{"compound": "amorphous oxide with a metal composition of In:Ga:Zn = 4:1:1", "system": "O atom (bonded to 2 In and 1 Ga; 3.83 Å from the defect) at interstitial H (charge +1; as a hydroxyl; nearest metals In at 2.4 Å, In at 2.6 Å, In at 2.7 Å, Ga at 2.8 Å and Ga at 2.8 Å)", "method": "DFT (r2SCAN)", "remark": "such values missed their lab check; a learned potential made the glass; includes a lasting rearrangement of the glass", "NQCC C_Q for ¹⁷O [MHz]": 5.39, "EFG asymmetry parameter η": 0.37}
{"compound": "amorphous Ga-Zn oxide (Ga:Zn = 5:1)", "system": "O atom (bonded to 2 Ga and 1 Zn; 3.24 Å from the defect) at interstitial H (charge -1; as a hydroxyl; nearest metals Ga at 2.4 Å, Zn at 2.5 Å, Zn at 2.5 Å, Ga at 2.6 Å and Ga at 2.7 Å)", "method": "LAK on r2SCAN geometries", "remark": "such values missed their lab check; a learned potential made the glass; metals trap two of the electrons; includes a lasting rearrangement of the glass", "NQCC C_Q for ¹⁷O [MHz]": 3.50}
{"compound": "amorphous Ga-Zn oxide (Ga:Zn = 1:1)", "system": "O atom (bonded to 2 Ga and 1 Zn; to 3 Ga without the defect; 1.63 Å from the defect) at an O vacancy (charge +2; the missing O was bonded to 2 Ga and 1 Zn; nearest metals Ga at 2.0 Å, Ga at 2.1 Å, Zn at 2.1 Å, Ga at 2.2 Å and Ga at 3.2 Å)", "method": "HSE06 on r2SCAN geometries", "remark": "such values missed their lab check; a learned potential made the glass; includes a lasting rearrangement of the glass", "NQCC C_Q for ¹⁷O [MHz]": -4.27}
{"compound": "indium gallium oxide (amorphous, 2 In per 1 Ga)", "system": "O atom (bonded to 2 In and 2 Ga; 3.83 Å from the defect) at an O vacancy holding one H (charge -1; as H on metal; the missing O was bonded to 1 In and 2 Ga; nearest metals In at 1.7 Å, Ga at 1.9 Å, Ga at 2.4 Å, In at 3.2 Å and Ga at 3.4 Å)", "method": "LAK on r2SCAN geometries", "remark": "such values missed their lab check; a learned potential made the glass; it may ionize in a larger cell; metals trap two of the electrons, and in HSE06 such forms are almost never as stable as charge +1", "NQCC C_Q for ¹⁷O [MHz]": 0.89}
{"compound": "amorphous In-Ga oxide (In:Ga = 3:1)", "system": "O atom (bonded to 4 In; 3.31 Å from the defect) at an O vacancy (charge +2; the missing O was bonded to 2 In and 1 Ga; nearest metals Ga at 2.3 Å, In at 2.5 Å, In at 2.5 Å, Ga at 2.6 Å and In at 2.9 Å)", "method": "LAK on r2SCAN geometries", "remark": "such values missed their lab check; a learned potential made the glass", "NQCC C_Q for ¹⁷O [MHz]": -1.60}
{"compound": "amorphous oxide with a metal composition of In:Ga:Zn = 1:3:2", "system": "O atom (bonded to 1 Ga and 3 Zn; 3.19 Å from the defect) at interstitial H (charge -1; as H on metal; nearest metals Zn at 1.8 Å, In at 2.0 Å, Zn at 2.6 Å, Ga at 2.8 Å and Ga at 2.9 Å)", "method": "HSE06 on r2SCAN geometries", "remark": "such values missed their lab check; a learned potential made the glass; usually not the lowest form at this charge", "NQCC C_Q for ¹⁷O [MHz]": -2.27}
{"compound": "indium gallium oxide (amorphous, 1 In per 2 Ga)", "system": "O atom (bonded to 3 Ga; to 4 Ga without the defect; 3.40 Å from the defect) at interstitial H (charge -1; as H on metal; nearest metals In at 1.7 Å, In at 2.3 Å, Ga at 3.0 Å, In at 3.1 Å and Ga at 3.1 Å)", "method": "DFT (r2SCAN)", "remark": "such values missed their lab check; a learned potential made the glass; usually not the lowest form at this charge", "NQCC C_Q for ¹⁷O [MHz]": 3.24, "EFG asymmetry parameter η": 0.31}
{"compound": "indium zinc oxide (amorphous, 1 In per 3 Zn)", "system": "O atom (bonded to 4 Zn; 3.91 Å from the defect) at an O vacancy (charge 0; the missing O was bonded to 4 Zn; nearest metals Zn at 1.6 Å, Zn at 1.8 Å, Zn at 1.9 Å, Zn at 2.1 Å and Zn at 3.5 Å)", "method": "HSE06 on r2SCAN geometries", "remark": "such values missed their lab check; a learned potential made the glass", "NQCC C_Q for ¹⁷O [MHz]": -1.96}
{"compound": "amorphous In-Zn oxide (In:Zn = 1:2)", "system": "O atom (bonded to 1 In and 3 Zn; 2.95 Å from the defect) at an O vacancy (charge 0; the missing O was bonded to 1 In and 3 Zn; nearest metals Zn at 1.5 Å, Zn at 1.7 Å, Zn at 1.8 Å, In at 2.8 Å and In at 2.9 Å)", "method": "LAK on r2SCAN geometries", "remark": "such values missed their lab check; a learned potential made the glass", "NQCC C_Q for ¹⁷O [MHz]": 1.16}
{"compound": "gallium zinc oxide (amorphous, 1 Ga per 5 Zn)", "system": "O atom (bonded to 1 Ga and 3 Zn at 1.89 to 2.09 Å), defect-free, quenched sample 4", "method": "DFT (r2SCAN)", "remark": "such values missed their lab check; a learned potential made the glass", "NQCC C_Q for ¹⁷O [MHz]": -0.89, "EFG asymmetry parameter η": 0.69}
{"compound": "amorphous In-Ga-Zn oxide (In:Ga:Zn = 2:1:2)", "system": "O atom (bonded to 2 In, 1 Ga and 1 Zn; 3.61 Å from the defect) at interstitial H (charge -1; as a hydroxyl; nearest metals Zn at 2.3 Å, Zn at 2.4 Å, In at 2.4 Å, Zn at 2.5 Å and Ga at 3.3 Å)", "method": "LAK on r2SCAN geometries", "remark": "such values missed their lab check; a learned potential made the glass; it may ionize in a larger cell; metals trap two of the electrons, and in HSE06 such forms are almost never as stable as charge +1", "NQCC C_Q for ¹⁷O [MHz]": 3.20}
{"compound": "indium zinc oxide (amorphous, 5 In per 1 Zn)", "system": "O atom (bonded to 4 In; 3.57 Å from the defect) at an O vacancy (charge +2; the missing O was bonded to 3 In; nearest metals In at 2.2 Å, In at 2.4 Å, In at 2.7 Å, Zn at 2.9 Å and In at 3.4 Å)", "method": "DFT (r2SCAN)", "remark": "such values missed their lab check; a learned potential made the glass", "NQCC C_Q for ¹⁷O [MHz]": 2.26, "EFG asymmetry parameter η": 0.87}